Simulation summary

According to GGA-PBE, IrCu [P-6m2] has a DOS within ~0.2 eV of EF of 1.226 states/eV per atom, an average vF of 2.916 10⁵ m/s, a G_VRH of 84.53 GPa, a Young's modulus (Voigt–Reuss–Hill average) of 226.1 GPa, an elastic constant C11 of 424.3 GPa and an elastic constant C12 of 204.8 GPa.